First-principles data

## Si, H–C complex (H_i–C_i), charge -1, C1 symmetry, local vibrational mode: the 2nd highest of 6, a bend or wag of H across its bond to C
RPBE at r2SCAN's lattice results
harmonic vibrational frequency (64-site supercell, single k-point): 1039 cm-1